amorphous SiO2 surface model (OH coverage = 4.1 nm⁻²), band of the antisymmetric Si-O stretch of O bonded to two Si (one mode per cell) at the reacting site before the step O-H* + O-Si(nPr)Cl2* → (O)2Si(nPr)Cl* + HCl (earlier: Si(nPr)Cl3 binds at O-H and loses Cl as HCl), 1.5 nm² supercell
functional: r²SCAN+rVV10
remark: not checked against measurements; one small patch, and a learned potential made the glass
infrared intensity (per cell, field normal to the surface): 230 km/mol